Computed values

In2GaAlSb3As (P1, #1) by SCAN (remark: doubtful: it includes the strain energy of another functional's geometry) => formation energy -0.23 eV/atom
Sr4CdHgAs4 (Cm), +0.5% biaxial strain in the (001) plane by HSE => calculated lowest direct bandgap 0.856 eV, ΔE vs. the undeformed cell 0.393 meV atom⁻¹, average in-plane stress (tensile positive) 0.430 GPa
NaBe4As3 (R-3m) by GGA-PBEsol => average electron effective mass 0.32 mₑ
antifluorite Li2O, [001] axis strained uniaxially by +1% by GGA-PBEsol => lowest zone-center optical phonon frequency (negative if imaginary) 444.1 cm-1, average lattice thermal conductivity at 300 K 19.51 W/m-K, phonon thermal conductivity κph in the plane normal to c at 300 K 19.38 W/m-K, phonon thermal conductivity along the c-axis at 300 K 19.75 W/m-K, direction-averaged lattice contribution to the thermal conductivity at 300 K with every element isotopically pure 20.11 W/m-K
ordered In0.4Al0.6P (I-4m2, #119), cell parameters taken from In2Al3As5 by revPBE0 => calculated lowest direct bandgap 2.785 eV
CaLa2SbN (P4/mmm, #123) by r²SCAN => length of lattice vector a 5.065 Å, c-axis length 4.914 Å, density ρ 5.975 g/cm^3, ⟨dNN⟩ 2.701 Å
SrLaAsS (R3m, #160) by LDA => direction-averaged hole mass mh (harmonic mean) 0.535 mₑ
Ag2HgSiTe2Se2 (Pc, #7) by HSE (remark: doubtful: it includes the strain energy of another functional's geometry) => E_mix (ref. Ag2HgSiTe4 and Ag2HgSiSe4, both Pmn21) 5.757 meV atom⁻¹